First-principles data

[DFT (r2SCAN)] amorphous phase of In-Ga-Zn-O with 2:1:3 cation stoichiometry, O atom (bonded to 3 In and 1 Zn at 2.00 to 2.27 Å), defect-free quenched configuration #3 (remark: such values missed their lab check; a learned potential made the glass): ¹⁷O quadrupole coupling constant (C_Q) = 4.22 MHz, asymmetry parameter of the nuclear quadrupole interaction = 0.64
[DFT (r2SCAN)] a-GaZnO (Ga:Zn = 1:2), O atom (bonded to 1 Ga and 3 Zn; 3.32 Å from the defect) at an O vacancy holding one H (charge -1; as H on metal; the missing O was bonded to 1 Ga and 3 Zn; nearest metals Ga at 1.7 Å, Zn at 1.9 Å, Zn at 2.1 Å, Zn at 2.3 Å and Ga at 3.5 Å) (remark: such values missed their lab check; a learned potential made the glass; metals trap two of the electrons, and in HSE06 such forms are almost never as stable as charge +1): ¹⁷O quadrupole coupling constant (C_Q) = 2.65 MHz, asymmetry parameter of the nuclear quadrupole interaction = 0.77
[LAK on r2SCAN geometries] amorphous phase of In-Ga-Zn-O with 3:2:1 cation stoichiometry, O atom (neighbours Ga at 1.85 Å (which has 4 O), Ga at 2.00 Å (4 O), In at 2.21 Å (6 O), In at 2.32 Å (5 O); 3.21 Å from the defect) at interstitial H (charge -1; as H on metal; nearest metals In at 1.8 Å, In at 1.9 Å, Ga at 2.9 Å, Ga at 3.0 Å and Ga at 3.1 Å) (remark: such values missed their lab check; a learned potential made the glass; usually not the lowest form at this charge; includes a lasting rearrangement of the glass): ¹⁷O quadrupole coupling constant (C_Q) = -2.38 MHz, asymmetry parameter of the nuclear quadrupole interaction = 0.39
[LAK on r2SCAN geometries] a-InZnO (In:Zn = 2:1), O atom (bonded to 3 In and 1 Zn; 3.63 Å from the defect) at an O vacancy (charge 0; the missing O was bonded to 3 In and 1 Zn; nearest metals In at 1.7 Å, In at 2.2 Å, Zn at 2.3 Å, In at 2.7 Å and Zn at 3.4 Å) (remark: such values missed their lab check; a learned potential made the glass; it may ionize in a larger cell): ¹⁷O quadrupole coupling constant (C_Q) = 3.49 MHz
[HSE06 on r2SCAN geometries] amorphous phase of In-Ga-Zn-O with 2:1:2 cation stoichiometry, O atom (bonded to 3 In and 1 Zn at 2.10 to 2.24 Å), defect-free quenched configuration #6 (remark: such values missed their lab check; a learned potential made the glass): ¹⁷O quadrupole coupling constant (C_Q) = 2.35 MHz
[HSE06 on r2SCAN geometries] amorphous In-Ga oxide (In:Ga = 1:2), O atom (bonded to 1 In and 2 Ga at 1.84 to 2.12 Å) (the lower in coupling of 2 such), defect-free, quenched sample 4 (remark: such values missed their lab check; a learned potential made the glass): ¹⁷O quadrupole coupling constant (C_Q) = 4.93 MHz
[HSE06 on r2SCAN geometries] a-GaZnO (Ga:Zn = 2:1), O atom (bonded to 3 Ga and 1 Zn at 1.94 to 2.09 Å), defect-free quenched configuration #6 (remark: such values missed their lab check; a learned potential made the glass; the sign means little, as η is near 1): ¹⁷O quadrupole coupling constant (C_Q) = -3.00 MHz
[LAK on r2SCAN geometries] amorphous phase of In-Ga-Zn-O with 2:1:1 cation stoichiometry, O atom (bonded to 2 In and 2 Zn; 2.61 Å from the defect) at an O vacancy with one H 2.1 Å away (charge -1; as H on metal; the missing O was bonded to 2 Ga and 1 Zn; the metals nearest to the vacant site are Ga at 1.6 Å, Zn at 1.9 Å, Ga at 1.9 Å, Ga at 2.7 Å and Zn at 3.4 Å) (remark: such values missed their lab check; a learned potential made the glass; it may ionize in a larger cell; metals trap two of the electrons, and in HSE06 such forms are almost never as stable as charge +1): ¹⁷O quadrupole coupling constant (C_Q) = 1.70 MHz
[HSE06 on r2SCAN geometries] amorphous In-Ga-Zn oxide (In:Ga:Zn = 5:1:3), O atom (bonded to 3 In; 3.19 Å from the defect) at an O vacancy (charge 0; the missing O was bonded to 4 In; nearest metals In at 1.8 Å, In at 1.9 Å, In at 1.9 Å, In at 3.6 Å and In at 3.7 Å) (remark: such values missed their lab check; a learned potential made the glass): ¹⁷O quadrupole coupling constant (C_Q) = 5.47 MHz
[DFT (r2SCAN)] a-GaZnO (Ga:Zn = 5:1), O atom (bonded to 2 Ga and 1 Zn at 1.83 to 1.96 Å), defect-free quenched configuration #5 (remark: such values missed their lab check; a learned potential made the glass): ¹⁷O quadrupole coupling constant (C_Q) = 5.73 MHz, asymmetry parameter of the nuclear quadrupole interaction = 0.13
[DFT (r2SCAN)] a-InZnO (In:Zn = 1:5), O atom (bonded to 1 In and 3 Zn; 3.84 Å from the defect) at an O vacancy (charge +2; the missing O was bonded to 2 In and 2 Zn; nearest metals Zn at 2.0 Å, In at 2.4 Å, Zn at 2.6 Å, In at 2.9 Å and Zn at 3.3 Å) (remark: such values missed their lab check; a learned potential made the glass): ¹⁷O quadrupole coupling constant (C_Q) = 2.53 MHz, asymmetry parameter of the nuclear quadrupole interaction = 0.27
[DFT (r2SCAN)] amorphous phase of In-Ga-Zn-O with 1:1:2 cation stoichiometry, O atom (bonded to 2 Ga and 1 Zn at 1.82 to 1.98 Å), defect-free quenched configuration #8 (remark: such values missed their lab check; a learned potential made the glass): ¹⁷O quadrupole coupling constant (C_Q) = 5.84 MHz, asymmetry parameter of the nuclear quadrupole interaction = 0.06
[HSE06 on r2SCAN geometries] a-InZnO (In:Zn = 1:1), O atom (bonded to 2 In and 2 Zn at 1.85 to 2.36 Å), defect-free quenched configuration #7 (remark: such values missed their lab check; a learned potential made the glass): ¹⁷O quadrupole coupling constant (C_Q) = 2.77 MHz
[LAK on r2SCAN geometries] amorphous InGaZnO4 with a low mass density of 5.53 g cm⁻³, O atom (bonded to 1 In, 1 Ga and 1 Zn; 3.95 Å from the defect) at an O vacancy with one H 3.2 Å away (charge -1; as H on metal; the missing O was bonded to 3 In and 1 Ga; the metals nearest to the vacant site are Zn at 1.4 Å, In at 1.8 Å, In at 2.3 Å, Ga at 3.0 Å and Ga at 3.5 Å) (remark: such values missed their lab check; a learned potential made the glass; metals trap two of the electrons, and in HSE06 such forms are almost never as stable as charge +1; includes a lasting rearrangement of the glass): ¹⁷O quadrupole coupling constant (C_Q) = 4.46 MHz
[DFT (r2SCAN)] amorphous phase of In-Ga-Zn-O with 2:3:1 cation stoichiometry, O atom (of a hydroxyl; neighbours Zn at 1.94 Å (which has 5 O), In at 2.05 Å (6 O), In at 2.52 Å (6 O); H at 1.004 Å; 1.0 Å from the defect) at interstitial H (charge -1; as a hydroxyl; nearest metals Ga at 2.3 Å, Zn at 2.5 Å, In at 2.6 Å, Ga at 3.1 Å and In at 3.1 Å) (remark: such values missed their lab check; a learned potential made the glass; metals trap two of the electrons, and in HSE06 such forms are almost never as stable as charge +1; includes a lasting rearrangement of the glass; the sign means little, as η is near 1): ¹⁷O quadrupole coupling constant (C_Q) = -4.88 MHz, asymmetry parameter of the nuclear quadrupole interaction = 0.90
[DFT (r2SCAN)] amorphous phase of In-Ga-Zn-O with 1:1:4 cation stoichiometry, O atom (bonded to 1 Ga and 2 Zn; 3.04 Å from the defect) at an O vacancy holding one H (charge -1; as H on metal; the missing O was bonded to 1 In and 2 Zn; nearest metals Zn at 1.6 Å, Zn at 1.8 Å, In at 1.8 Å, Zn at 2.8 Å and In at 2.9 Å) (remark: such values missed their lab check; a learned potential made the glass; metals trap two of the electrons, and in HSE06 such forms are almost never as stable as charge +1): ¹⁷O quadrupole coupling constant (C_Q) = 4.76 MHz, asymmetry parameter of the nuclear quadrupole interaction = 0.42
[DFT (r2SCAN)] amorphous phase of In-Ga-Zn-O with 1:3:2 cation stoichiometry, O atom (bonded to 1 In, 1 Ga and 2 Zn; 3.36 Å from the defect) at an O vacancy (charge 0; the missing O was bonded to 1 In and 2 Ga; nearest metals Ga at 1.8 Å, In at 1.8 Å, Ga at 2.8 Å, Ga at 3.3 Å and Zn at 3.3 Å) (remark: such values missed their lab check; a learned potential made the glass): ¹⁷O quadrupole coupling constant (C_Q) = -2.88 MHz, asymmetry parameter of the nuclear quadrupole interaction = 0.52
[HSE06 on r2SCAN geometries] amorphous phase of In-Ga-Zn-O with 1:3:6 cation stoichiometry, O atom (bonded to 2 Ga and 1 Zn; 2.96 Å from the defect) at an O vacancy with one H 3.7 Å away (charge -1; as H on metal; the missing O was bonded to 1 Ga and 3 Zn; the metals nearest to the vacant site are Ga at 1.3 Å, Ga at 1.7 Å, Zn at 2.3 Å, Zn at 3.3 Å and Zn at 3.4 Å) (remark: such values missed their lab check; a learned potential made the glass; metals trap two of the electrons, and in HSE06 such forms are almost never as stable as charge +1; the sign means little, as η is near 1): ¹⁷O quadrupole coupling constant (C_Q) = 3.30 MHz
[LAK on r2SCAN geometries] amorphous phase of In-Ga-Zn-O with 3:1:2 cation stoichiometry, O atom (bonded to 3 In; 3.22 Å from the defect) at interstitial H (charge -1; as H on metal; nearest metals Zn at 1.7 Å, In at 1.8 Å, In at 2.8 Å, In at 2.8 Å and Ga at 3.4 Å) (remark: such values missed their lab check; a learned potential made the glass; usually not the lowest form at this charge): ¹⁷O quadrupole coupling constant (C_Q) = 4.20 MHz
[DFT (r2SCAN)] a-InGaO (In:Ga = 3:1), O atom (bonded to 2 In and 1 Ga; 3.25 Å from the defect) at an O vacancy (charge 0; the missing O was bonded to 2 In and 1 Ga; nearest metals In at 1.9 Å, In at 2.1 Å, Ga at 2.1 Å, In at 3.4 Å and In at 3.5 Å) (remark: such values missed their lab check; a learned potential made the glass; it may ionize in a larger cell): ¹⁷O quadrupole coupling constant (C_Q) = 5.58 MHz, asymmetry parameter of the nuclear quadrupole interaction = 0.21
[HSE06 on r2SCAN geometries] amorphous phase of In-Ga-Zn-O with 1:4:1 cation stoichiometry, O atom (of a hydroxyl; neighbours Ga at 1.85 Å (which has 4 O), Ga at 2.10 Å (5 O), In at 2.37 Å (5 O); H at 1.014 Å; 1.01 Å from the defect) at interstitial H (charge -1; as a hydroxyl; nearest metals Ga at 2.2 Å, Ga at 2.7 Å, Ga at 2.7 Å, Ga at 2.8 Å and In at 3.0 Å) (remark: such values missed their lab check; a learned potential made the glass; metals trap two of the electrons, and in HSE06 such forms are almost never as stable as charge +1; includes a lasting rearrangement of the glass): ¹⁷O quadrupole coupling constant (C_Q) = 4.89 MHz, asymmetry parameter of the nuclear quadrupole interaction = 0.55
[DFT (r2SCAN)] a-InZnO (In:Zn = 1:3), O atom (bonded to 3 In and 2 Zn at 1.96 to 2.37 Å), defect-free quenched configuration #5 (remark: such values missed their lab check; a learned potential made the glass; the sign means little, as η is near 1): ¹⁷O quadrupole coupling constant (C_Q) = -2.77 MHz, asymmetry parameter of the nuclear quadrupole interaction = 0.94
[HSE06 on r2SCAN geometries] a-InZnO (In:Zn = 1:2), O atom (bonded to 3 In and 1 Zn; 2.46 Å from the defect) at interstitial H (charge +1; as a hydroxyl; nearest metals Zn at 2.5 Å, In at 2.6 Å, Zn at 2.6 Å, Zn at 2.6 Å and In at 3.0 Å) (remark: such values missed their lab check; a learned potential made the glass; includes a lasting rearrangement of the glass): ¹⁷O quadrupole coupling constant (C_Q) = -3.16 MHz
[HSE06 on r2SCAN geometries] a-InGaO (In:Ga = 1:1), O atom (bonded to 1 In and 2 Ga; 2.70 Å from the defect) at interstitial H (charge -1; as H on metal; nearest metals Ga at 1.8 Å, In at 1.9 Å, In at 3.0 Å, In at 3.6 Å and In at 3.7 Å) (remark: such values missed their lab check; a learned potential made the glass; usually not the lowest form at this charge; includes a lasting rearrangement of the glass): ¹⁷O quadrupole coupling constant (C_Q) = -6.14 MHz
[LAK on r2SCAN geometries] amorphous phase of In-Ga-Zn-O with 4:2:3 cation stoichiometry, O atom (bonded to 3 In; 3.51 Å from the defect) at an O vacancy holding one H (charge -1; as H on metal; the missing O was bonded to 3 In and 1 Zn; nearest metals In at 2.0 Å, In at 2.0 Å, Zn at 2.3 Å, In at 2.7 Å and Zn at 3.2 Å) (remark: such values missed their lab check; a learned potential made the glass; it may ionize in a larger cell; metals trap two of the electrons, and in HSE06 such forms are almost never as stable as charge +1): ¹⁷O quadrupole coupling constant (C_Q) = 3.51 MHz
[HSE06 on r2SCAN geometries] a-Ga2O3, O atom (bonded to 3 Ga; 1.54 Å from the defect) at interstitial H (charge +1; as a hydroxyl; nearest metals Ga at 2.3 Å, Ga at 2.4 Å, Ga at 2.4 Å, Ga at 2.5 Å and Ga at 2.9 Å) (remark: such values missed their lab check; a learned potential made the glass): ¹⁷O quadrupole coupling constant (C_Q) = 3.51 MHz
[HSE06 on r2SCAN geometries] a-InGaO (In:Ga = 1:5), O atom (bonded to 3 Ga; 2.38 Å from the defect) at an O vacancy with one H 4.1 Å away (charge +1; as H on metal; the missing O was bonded to 3 Ga; the metals nearest to the vacant site are Ga at 2.2 Å, Ga at 2.6 Å, Ga at 2.9 Å, Ga at 3.1 Å and Ga at 3.1 Å) (remark: such values missed their lab check; a learned potential made the glass): ¹⁷O quadrupole coupling constant (C_Q) = 5.65 MHz
[DFT (r2SCAN)] amorphous phase of In-Ga-Zn-O with 3:1:1 cation stoichiometry, O atom (of a hydroxyl; neighbours Ga at 1.88 Å (which has 4 O), Zn at 2.15 Å (5 O), In at 2.32 Å (6 O); H at 1.023 Å; 1.02 Å from the defect) at interstitial H (charge +1; as a hydroxyl; nearest metals In at 2.5 Å, Ga at 2.6 Å, Zn at 2.6 Å, In at 2.6 Å and In at 2.7 Å) (remark: such values missed their lab check; a learned potential made the glass): ¹⁷O quadrupole coupling constant (C_Q) = -3.74 MHz, asymmetry parameter of the nuclear quadrupole interaction = 0.79
[DFT (r2SCAN)] amorphous phase of In-Ga-Zn-O with 1:2:1 cation stoichiometry, O atom (bonded to 2 In, 1 Ga and 1 Zn; to 2 In and 1 Ga without the defect; 3.59 Å from the defect) at an O vacancy holding two H (charge +2; as one H on metal and a hydroxyl; the missing O was bonded to 2 Ga and 1 Zn; nearest metals Ga at 1.7 Å, Zn at 2.1 Å, Ga at 2.9 Å, Ga at 3.1 Å and Zn at 3.3 Å) (remark: such values missed their lab check; a learned potential made the glass; includes a lasting rearrangement of the glass): ¹⁷O quadrupole coupling constant (C_Q) = 2.50 MHz, asymmetry parameter of the nuclear quadrupole interaction = 0.69
[DFT (r2SCAN)] amorphous phase of In-Ga-Zn-O with 4:1:1 cation stoichiometry, O atom (bonded to 2 In and 2 Ga at 1.89 to 2.61 Å), defect-free quenched configuration #7 (remark: such values missed their lab check; a learned potential made the glass): ¹⁷O quadrupole coupling constant (C_Q) = 4.58 MHz, asymmetry parameter of the nuclear quadrupole interaction = 0.56
[DFT (r2SCAN)] amorphous phase of In-Ga-Zn-O with 10:1:1 cation stoichiometry, O atom (neighbours In at 2.05 Å (which has 5 O), In at 2.15 Å (6 O), In at 2.22 Å (6 O); 2.71 Å from the defect) at interstitial H (charge -1; as H on metal; nearest metals In at 1.8 Å, Zn at 2.2 Å, In at 2.8 Å, In at 3.2 Å and In at 3.2 Å) (remark: such values missed their lab check; a learned potential made the glass; usually not the lowest form at this charge; includes a lasting rearrangement of the glass): ¹⁷O quadrupole coupling constant (C_Q) = 5.19 MHz, asymmetry parameter of the nuclear quadrupole interaction = 0.82
[LAK on r2SCAN geometries] a-In2O3, O atom (bonded to 4 In; 3.22 Å from the defect) at an O vacancy holding two H (charge +2; as one H on metal and a hydroxyl; the missing O was bonded to 3 In; nearest metals In at 2.2 Å, In at 2.3 Å, In at 2.4 Å, In at 3.2 Å and In at 3.2 Å) (remark: such values missed their lab check; a learned potential made the glass): ¹⁷O quadrupole coupling constant (C_Q) = 1.67 MHz